| Crystal | Symmetry | Theory | Density of states within about 0.4 eV of the Fermi level [states/eV per atom] | Spin polarisation near the Fermi level [%] | Largest spin moment on one atom [μB] |
|---|---|---|---|---|---|
| intermetallic FeIr₆Pt | P4/mmm | mBEEF | 1.066 | 14.76 | 3.192 |